{"compound": "Ga₅InP₃Sb₃", "space_group": "P3m1, No. 156", "system": "pressurized to 3 GPa", "method": "r2SCAN", "a-axis length [Å]": 4.062, "cell length c [Å]": 20.36, "volumetric mass density [g cm⁻³]": 5.259, "mean nearest-neighbour (NN) spacing [Å]": 2.457, "minimum first-shell coordination distance d_min of Sb [Å]": 2.545, "longest Sb bond length in the first coordination shell [Å]": 2.687}
{"compound": "Pd₂Ti₂GeSi", "space_group": "R3m, No. 160", "system": "+2.4% (0001) biaxial strain", "method": "r2SCAN", "a-axis length [Å]": 4.257, "cell length c [Å]": 40.07, "volumetric mass density [g cm⁻³]": 6.486, "mean nearest-neighbour (NN) spacing [Å]": 2.529, "minimum first-shell coordination distance d_min of Pd [Å]": 2.499, "longest Pd bond length in the first coordination shell [Å]": 2.598}
{"compound": "GaIn₃P₃As", "space_group": "Pm, No. 6", "system": "pressurized to 2 GPa", "method": "HSE06", "a-axis length [Å]": 5.800, "cell parameter along the b axis [Å]": 4.082, "cell length c [Å]": 8.199, "volumetric mass density [g cm⁻³]": 4.978, "mean nearest-neighbour (NN) spacing [Å]": 2.456, "minimum first-shell coordination distance d_min of As [Å]": 2.442}
{"compound": "Al₄Cu₂Ir", "space_group": "Cmmm, No. 65", "method": "r2SCAN", "a-axis length [Å]": 6.079, "cell parameter along the b axis [Å]": 8.087, "cell length c [Å]": 4.079, "volumetric mass density [g cm⁻³]": 7.076, "mean nearest-neighbour (NN) spacing [Å]": 2.525}
{"compound": "SrMg3SnN4", "space_group": "Cm", "system": "+2.25% biaxial strain in the (001) plane", "method": "HSE06", "a-axis length [Å]": 12.34, "cell parameter along the b axis [Å]": 3.521, "cell length c [Å]": 8.551, "volumetric mass density [g cm⁻³]": 4.308, "mean nearest-neighbour (NN) spacing [Å]": 2.129, "minimum first-shell coordination distance d_min of Sr [Å]": 2.747}
{"compound": "Ga₂SSe₂", "space_group": "Imm2, No. 44", "method": "r2SCAN", "a-axis length [Å]": 3.836, "cell parameter along the b axis [Å]": 11.40, "cell length c [Å]": 5.562, "volumetric mass density [g cm⁻³]": 4.500, "mean nearest-neighbour (NN) spacing [Å]": 2.304}
{"compound": "Al₂AsSb", "space_group": "P-4m2, No. 115", "method": "r2SCAN", "a-axis length [Å]": 4.192, "cell length c [Å]": 5.936, "volumetric mass density [g cm⁻³]": 3.990, "mean nearest-neighbour (NN) spacing [Å]": 2.537, "minimum first-shell coordination distance d_min of As [Å]": 2.504, "longest As bond length in the first coordination shell [Å]": 2.504}
{"compound": "Al₃CoTi₂", "space_group": "P4/mmm, No. 123", "method": "r2SCAN", "a-axis length [Å]": 2.811, "cell length c [Å]": 10.96, "volumetric mass density [g cm⁻³]": 4.519, "mean nearest-neighbour (NN) spacing [Å]": 2.628, "mean nearest-neighbour (NN) distance of aluminum for a coordination number of 4 [Å]": 2.567}